Computed values

* Ag2IrY3 (space group P-3m1): PBEsol lowest zone-center optical phonon frequency (negative if imaginary) 63.35 1/cm, phonon-limited in-plane resistivity ρab at 300 K 19.61 μΩ·cm, phonon-induced electrical resistivity in the c direction at 300 K 20.32 μΩ·cm, λe-ph 0.371, electron mean free path λ (300 K) 6.275 nm
* ordered Hf1.5Ti0.5Ge (space group Fmm2): PET-OMat-S (machine-learned potential) lowest zone-center optical phonon frequency (negative if imaginary) 92.91 1/cm
* Na2Cs2OIBr (space group I4mm): PBEsol lowest zone-center optical phonon frequency (negative if imaginary) 33.31 1/cm, mean clamped-ion dielectric constant 3.333, isotropically averaged refractive index n(λ → ∞) 1.826, extraordinary minus ordinary refractive index 0.107
* NiYNS (space group R-3m): r2SCAN+D3(BJ) lowest zone-center optical phonon frequency (negative if imaginary) 46.50 1/cm
* Sc2PBi (space group P63/mmc), at 0.5 GPa: HISS lowest zone-center optical phonon frequency (negative if imaginary) 62.56 1/cm
* CsSiS3 (space group P-1): r²SCAN lowest zone-center optical phonon frequency (negative if imaginary) 52.37 1/cm, mean clamped-ion dielectric constant 4.241, isotropically averaged refractive index n(λ → ∞) 2.059
* WSTe (space group F-43m), on the lattice of SnSTe: PBEsol lowest zone-center optical phonon frequency (negative if imaginary) -43.54 1/cm
* TiRu2IrAl2 (space group Cmmm): HSE06 lowest zone-center optical phonon frequency (negative if imaginary) 127.1 1/cm